Calculated properties

We ran r²SCAN on Ru2SiB2 (Cmmm) and found that its formation energy is -0.08 eV per atom.
We ran the study of a defect (r2SCAN, against HSE06's band edges) on a Zn atom occupying a Si lattice site (ZnSi) in BeSiAsP (Cc) and found that its defect's formation energy in mid-gap, under the growth that favours it is 1.05 eV.
When RuNi3Si4 (R3) is calculated with r²SCAN, the volume is 11.5 Å³ per atom.
We ran an estimate of Ce³⁺'s light (r2SCAN+U ΔSCF and a learned potential's force constants, scaled to measurement) on yavapaiite-type BaGeP2O8 and found that its estimated energy of Ce³⁺'s 5d-4f emission is 4.03 eV.
We ran r²SCAN on BiPd2Nd5 (I4/mcm) and found that its mean energy of a set of vacancies is 0.80 eV.
We ran r²SCAN on Sc3CoIn2 (P4/mmm) and found that its magnetic moment is 0.08 μB per atom.
When the (10-17) face of Mo3N2 (R-3m) is calculated with r2SCAN+rVV10, the work function is 4.27 eV.
We ran r2SCAN+D4 on Bi2Sb2Te3Se3 (R3m) and found that its density is 6.81 g/cm³ and its energy above competing phases is 2 meV/atom.
We ran r²SCAN on InTcZr2 (P4/mmm) and found that its elongation of the equilibrium shape is 1, its flatness of the equilibrium shape is 1.26, its share of the equilibrium shape on its main form of face is 23 %, its mean surface energy of the equilibrium shape is 1.71 J/m², its formation energy of a 5 nm particle is -0.193 eV per atom and its sphericity of the equilibrium shape is 0.95.
We ran r²SCAN on CaLaN4 (C2) and found that its volume is 13.9 Å³ per atom.
When the (10-1) face of Sn5Co3Ge (C2/m) is calculated with r²SCAN, the surface energy is 0.94 J/m².
When Zn2BaO3 (Cmc2_1) is calculated with the study of doping limits (r2SCAN, against HSE06's band edges), the p-type doping limit above the valence-band top is 0.43 eV and the n-type doping limit below the conduction-band bottom is 0.249 eV.